Calculated properties

When the (001) surface of KGaSe2 (C2/c) (16.1 Å film) is calculated with r²SCAN+rVV10, the valence band maximum below the vacuum level is 5.60 eV.